First-principles data

We ran DFT (r2SCAN) on orthorhombic Sr5Ge2N6 [P212121] and found that its density is 4.93 g/cm³, its energy above competing phases is 16 meV/atom and its cohesive energy is 4.29 eV/atom. We ran DFT (r2SCAN) on tetragonal TiNbC2 [I41/amd] and found that its computed band gap is 0.00 eV. When a (110)-oriented surface of triclinic Hg8Cd3WTe12 [P1] is calculated with r2SCAN+rVV10, the surface energy is 0.25 J/m². We ran DFT (r2SCAN) on a (103)-oriented surface of tetragonal BaCo2P2 [I4/mmm] and found that its work function is 3.36 eV.